DFT results

magnesium copper germanide (Mg2Cu3Ge) (R-3m) by DFT-HSE06 -> calculated band gap 0.00 eV
intermetallic VIrPb (F-43m) by PET-OMat-S (machine-learned potential) -> v_L (polycrystal) 3.658 km s⁻¹, isotropic aggregate V_S 0.798 km s⁻¹, Debye temperature from elastic wave velocities 100.4 K
TeS2 (R-3m) by vdW-DF3-opt2 -> softest optical mode frequency at q = 0 (negative if unstable) 110.4 cm^-1
La2SbTe (R3m) by vdW-DF-cx -> E_form -1.40 eV atom⁻¹
Y2LuAlO (P4/mmm) by MACE-MPA-0 (machine-learned potential) -> modulus of rigidity (Hill average) 53.10 GPa, Young's modulus (Voigt–Reuss–Hill average) 129.9 GPa, elastic stiffness coefficient c11 150.4 GPa, elastic stiffness coefficient c12 41.58 GPa, elastic stiffness coefficient c13 50.15 GPa, elastic stiffness coefficient c33 121.0 GPa
BaSrAsI (R3m) by DFT-PBEsol -> m_e* 0.46 m_e
intermetallic MoPt2Co (P4/mmm) by TPSS -> near-Fermi-level density of states (DOS, window half-width ≈ 0.2 eV) 0.814 states/eV per atom, mean magnitude of the group velocity on the Fermi surface 3.784 10⁵ m/s, electron spin polarization in an energy window around E_F -45.67 %, maximum site-projected spin moment 1.992 μ_B
Mg2GeZnO4 (Pmm2) by rVV10 -> m_e* 0.39 m_e
chalcopyrite zinc tin nitride (I-42d), ε_[001] = +1%, uniaxial by DFT-r2SCAN -> calculated band gap 0.38 eV
hafnium tantalum titanium nitride (HfTa2TiN2) (Pm) by MS1 -> near-Fermi-level density of states (DOS, window half-width ≈ 0.2 eV) 0.312 states/eV per atom
intermetallic ScNiZn4 (P-6m2), lattice fixed to that of YNiZn4 by WC -> calculated band gap 0.00 eV
ZrSn2GeO8 (I-4) by DFT-r2SCAN -> softest optical mode frequency at q = 0 (negative if unstable) 56.45 cm^-1, average high-frequency dielectric constant 4.646, n_∞ (orientational average) 2.156, optical birefringence (extraordinary minus ordinary) -0.050